Computed values

ScIn3Se6 [R3, rhombohedral], at the lattice parameters of ScIn3S6; PBEsol (remark: doubtful); static εr: 21
MgTl2Cl4 [C2/m, monoclinic]; PBEsol; static εr: 14
LN-type ZnSnO3; PBEsol (remark: doubtful); static εr: 17
Si2SeO3 [C2, monoclinic]; PBEsol; static εr: 5
Sn2TaNbO7 [Cm, monoclinic], under uniaxial strain of +3% in the [001] direction, other dimensions fixed; PBEsol; static εr: 32
ordered BeZnTe0.5Se1.5 [Pm, monoclinic], +2% (100) biaxial strain, out-of-plane dimension fixed; r²SCAN; static εr: 9
Ba4AsTe2I [I4/mmm, tetragonal], at the lattice parameters of Ba4SbTe2I; r²SCAN (remark: doubtful); static εr: 18
CaGeO3 perovskite [Pnma, orthorhombic], -2.25% (100) biaxial strain, out-of-plane dimension fixed; PBEsol; static εr: 16 [experiment: CaGeO3 (perovskite, Pnma): static permittivity = 25 (approximate, decompressed high-pressure phase, infrared reflectivity)]
CaNb2O6 [C2/m, monoclinic], under biaxial strain of -0.5% in the (001) plane; PBEsol; static εr: 16 [experiment: unstrained CaNb2O6 (Pbcn): static permittivity = 22.8 (298 K, component 11, at 5-500 kHz)]
CaZrGeO5 [C2/c, monoclinic], +1.6% (001) biaxial strain, out-of-plane dimension fixed; PBEsol; static εr: 26
MgGeN2 [I-42d]; PBEsol; static εr: 9
Li2ScBiTe4 [P2/m, monoclinic]; PBEsol (remark: doubtful); static εr: 39